DFT results

Crystal, Symmetry, Functional, Result
Ge2MoO6, C2/c, r²SCAN+U, Ge 4s electron count per atom (filled states) 0.5; normalized first moment of the occupied Ge 4s projected density of states about the VBM -8.96 eV; Ge 4p electron count per atom (filled states) 0.9; normalized first moment of the occupied Ge 4p projected density of states about the VBM -5.65 eV; Mo 4d electron count per atom (filled states) 3.7; normalized first moment of the occupied Mo 4d projected density of states about the VBM -3.81 eV
C12H14Cl2N2Zn, C2/c, r²SCAN+rVV10, C 2p electron count per atom (filled states) 2.9; normalized first moment of the occupied C 2p projected density of states about the VBM -4.42 eV; Cl 3p electron count per atom (filled states) 5.7; normalized first moment of the occupied Cl 3p projected density of states about the VBM -1.92 eV
La3PuO8, Cmcm, r²SCAN+U, Pu 5f electron count per atom (filled states) 4.7; normalized first moment of the occupied Pu 5f projected density of states about the VBM -1.98 eV; O 2p electron count per atom (filled states) 4.6; normalized first moment of the occupied O 2p projected density of states about the VBM -1.85 eV
Cm2B4O9, P-1, DFT-r2SCAN, Cm 6d orbital occupancy per atom 1.1; occupied Cm 6d band center relative to the VBM -3.50 eV; Cm 5f orbital occupancy per atom 7.1; occupied Cm 5f band center relative to the VBM -0.87 eV; B 2p electron count per atom (filled states) 1.0; normalized first moment of the occupied B 2p projected density of states about the VBM -5.98 eV